{"compound": "2Ha-TaSe2", "system": "substitutional Sc impurity at the Ta site, 1 of 8 replaced", "method": "r2SCAN", "remark": "doubtful: the cells may differ in a second way, such as a distortion that only some of them made, so their differences needn't come from the stated change", "density of states within about 0.4 eV of the Fermi level [states/eV per atom]": 0.438}
{"compound": "Hf2NbCN2", "space_group": "I4mm", "method": "r2SCAN", "density of states within about 0.4 eV of the Fermi level [states/eV per atom]": 0.306}
{"compound": "Pt8Au", "space_group": "No. 139", "system": "substitutional Ga impurity at the Pt site (next to 1 Au and 11 Pt), 1 of 24 replaced", "method": "r²SCAN+SOC", "density of states within about 0.4 eV of the Fermi level [states/eV per atom]": 1.136}
{"compound": "TaMoC2", "space_group": "No. 174", "system": "neutral Mo vacancy (3-fold site), 36-atom simulation cell", "method": "SCAN", "density of states within about 0.4 eV of the Fermi level [states/eV per atom]": 0.301}
{"compound": "La2PSe", "space_group": "No. 15", "method": "PBEsol", "density of states within about 0.4 eV of the Fermi level [states/eV per atom]": 0.401}
{"compound": "SnGeSe3", "space_group": "No. 162", "system": "substitutional Al impurity at the Sn site, 1 of 6 replaced", "method": "MS-B86bl", "density of states within about 0.4 eV of the Fermi level [states/eV per atom]": 0.297}
{"compound": "HfSeTe", "space_group": "No. 12", "system": "substitutional As impurity at the Se site, 1 of 12 replaced", "method": "TM", "density of states within about 0.4 eV of the Fermi level [states/eV per atom]": 0.180}
{"compound": "Ta3Pt", "space_group": "Pm-3n", "system": "neutral Ta vacancy, 32-atom cell", "method": "r²SCAN+D3(BJ)-ATM", "density of states within about 0.4 eV of the Fermi level [states/eV per atom]": 0.785}
{"compound": "Y2Pt2Pd4B", "space_group": "No. 139", "system": "substitutional Ti impurity at the Y site, 25% Ti-doped", "method": "PBEsol", "density of states within about 0.4 eV of the Fermi level [states/eV per atom]": 0.604, "spin polarisation near the Fermi level [%]": 20.32, "net spin moment of the cell [μB]": 0.964, "largest spin moment on one atom [μB]": 0.630}
{"compound": "Sr2Zn4AlSn3", "space_group": "P-4m2", "system": "Na substituting for Sr, 1 in 8", "method": "HSE06", "density of states within about 0.4 eV of the Fermi level [states/eV per atom]": 0.199}
{"compound": "Sr2Mg2SiGe", "space_group": "No. 99", "system": "substitutional Pb impurity at the Mg site, 1 of 8 replaced", "method": "PBEsol", "density of states within about 0.4 eV of the Fermi level [states/eV per atom]": 0.318}
{"compound": "RuCo4Cu9", "space_group": "P-6m2", "system": "Rh substituting for Co (site 1 of 2), 8.33% Rh", "method": "PBEsol", "density of states within about 0.4 eV of the Fermi level [states/eV per atom]": 0.856, "spin polarisation near the Fermi level [%]": -43.27, "net spin moment of the cell [μB]": 17.21, "largest spin moment on one atom [μB]": 1.630}
{"compound": "La3YSb4", "space_group": "No. 65", "system": "neutral Sb vacancy (next to 5 La and 1 Y), 32-atom simulation cell", "method": "r2SCAN", "density of states within about 0.4 eV of the Fermi level [states/eV per atom]": 0.276}
{"compound": "Cu5Si", "space_group": "No. 189", "method": "HSE06", "density of states within about 0.4 eV of the Fermi level [states/eV per atom]": 0.253}
{"compound": "alpha-Cu3V2O8", "space_group": "No. 2", "system": "substitutional P impurity at the O site (site 2 of 4), 1 of 16 replaced", "method": "HSE06", "density of states within about 0.4 eV of the Fermi level [states/eV per atom]": 0.002, "net spin moment of the cell [μB]": 3, "largest spin moment on one atom [μB]": 0.765}
{"compound": "β-GaTe", "system": "substitutional Si impurity at the Te site, 25% Si-doped", "method": "rVV10", "density of states within about 0.4 eV of the Fermi level [states/eV per atom]": 0.118}
{"compound": "Mg4Au6InHg", "space_group": "No. 10", "method": "r2SCAN", "density of states within about 0.4 eV of the Fermi level [states/eV per atom]": 0.244}
{"compound": "Ba2NiSbO6", "space_group": "No. 139", "method": "r²SCAN+SOC", "density of states within about 0.4 eV of the Fermi level [states/eV per atom]": 0.180}
{"compound": "Mg8Ga", "space_group": "No. 139", "system": "substitutional Cd impurity at the Ga site, 1 of 8 replaced", "method": "PBEsol", "density of states within about 0.4 eV of the Fermi level [states/eV per atom]": 0.400}
{"compound": "Heusler ScNi2Ga", "system": "neutral Sc vacancy, 32-atom simulation cell", "method": "HSE06", "density of states within about 0.4 eV of the Fermi level [states/eV per atom]": 0.512}
{"compound": "MgLa2Sn9", "space_group": "No. 123", "system": "substitutional As impurity at the Sn site (site 3 of 4), 1 of 18 replaced", "method": "HSE06", "density of states within about 0.4 eV of the Fermi level [states/eV per atom]": 0.445}
{"compound": "YbCo2", "space_group": "Fd-3m", "system": "Ti substituting for Yb, 12.5% Ti", "method": "LDA", "density of states within about 0.4 eV of the Fermi level [states/eV per atom]": 3.065, "spin polarisation near the Fermi level [%]": -33.87, "net spin moment of the cell [μB]": 10.38, "largest spin moment on one atom [μB]": 0.759}
{"compound": "Zr4FeCu3", "space_group": "P4/mmm", "method": "r2SCAN", "density of states within about 0.4 eV of the Fermi level [states/eV per atom]": 0.812, "spin polarisation near the Fermi level [%]": -8.26, "largest spin moment on one atom [μB]": 1.851}
{"compound": "TiNi9Sb2", "space_group": "No. 123", "system": "neutral antisite Sb on the Ti sublattice, 48-atom simulation cell", "method": "r2SCAN", "density of states within about 0.4 eV of the Fermi level [states/eV per atom]": 0.659}
{"compound": "Ti4WIn3", "space_group": "No. 123", "system": "neutral antisite W on the In sublattice (13-fold site), 32-atom simulation cell", "method": "rev-vdW-DF2", "density of states within about 0.4 eV of the Fermi level [states/eV per atom]": 0.781}
{"compound": "Ba2GaBi5", "space_group": "I4mm", "method": "PBEsol", "density of states within about 0.4 eV of the Fermi level [states/eV per atom]": 0.528}
{"compound": "Ti5Ru6Al", "space_group": "Immm", "system": "neutral H interstitial, 24-atom cell", "method": "MS-PBEl", "density of states within about 0.4 eV of the Fermi level [states/eV per atom]": 0.218}
{"compound": "WCrB2", "space_group": "I41md", "method": "PBEsol", "density of states within about 0.4 eV of the Fermi level [states/eV per atom]": 0.531}
{"compound": "TaZn2Al5", "space_group": "No. 12", "method": "PBEsol", "density of states within about 0.4 eV of the Fermi level [states/eV per atom]": 0.372}
{"compound": "Sc3CuZn3Si2", "space_group": "P31m", "method": "r²SCAN+rVV10+SOC", "density of states within about 0.4 eV of the Fermi level [states/eV per atom]": 0.281}
{"compound": "CaAu2Si2", "space_group": "I4/mmm", "method": "PBEsol", "density of states within about 0.4 eV of the Fermi level [states/eV per atom]": 0.293}
{"compound": "Hf2GeSb", "space_group": "No. 160", "system": "neutral Ge vacancy, 28-atom simulation cell", "method": "HISS", "density of states within about 0.4 eV of the Fermi level [states/eV per atom]": 0.385}